Simulation summary

GeSiC2 in P-6m2, hexagonal, +0.5% uniaxial strain along [11-20] | r2SCAN+rVV10 | strain energy: 0.502 meV atom⁻¹ | uniaxial stress (+ tensile, − compressive): 2.200 GPa
Ir2Si in P-62m, hexagonal | HISS | lowest optical phonon frequency at Γ (imaginary shown as negative): -97.75 cm^-1
VTe2 in P-3m1, trigonal | PBEsol+DMFT | largest long-lived d-shell local moment in the paramagnetic state: 1.224 μB | maximum equal-time d-shell moment: 2.203 μB | quasiparticle mass renormalisation: 2.214
Zn2Cu6N in Fm-3m, cubic | GGA-PBEsol | E_f: 0.13 eV per atom
AlGaN2 in R3m, rhombohedral, at 4 GPa | GW (G₀W₀@r2SCAN) | theoretical direct gap E_g,dir: 4.540 eV
ZrHgAg2STe3 in Cm, monoclinic | PET-OMAD-S (machine-learned potential) | compression modulus: 39 GPa
Ta2Nb2V2AsP5 in Cm | LDA (remark: doubtful: it includes the strain energy of another functional's geometry) | E_f: -0.94 eV per atom
Sc4As3Se in Cmmm, orthorhombic | LDA | cell volume per atom: 19.2 Å³/atom
Mg2KCsSbAs in Imm2, orthorhombic | mBEEF | average electron effective mass: 0.20 m_e
Ti4C3Si in Pmm2, orthorhombic | SevenNet-l3i5 (machine-learned potential) (remark: doubtful: it relaxed to a cell whose proportions differ from the given one's by over 8%) | isotropic shear modulus μ (Hill approximation): 52.96 GPa | Hill-averaged Young's modulus: 141.6 GPa | ν_H: 0.337 | longitudinal sound speed in the polycrystalline material: 7.013 km s⁻¹ | polycrystalline transverse sound velocity: 3.478 km s⁻¹ | θ_D from the mean sound velocity: 506.0 K
FeCoNi2 in P4/mmm, +2% biaxial strain in the (001) plane, other dimensions held | MACE-MPA-0 (machine-learned potential) | strain energy: 11.61 meV atom⁻¹ | average of the two in-plane principal stresses (tension taken as positive): 7.853 GPa
Zn2AgRu in P4/mmm, tetragonal | LDA | lowest optical phonon frequency at Γ (imaginary shown as negative): 109.5 cm^-1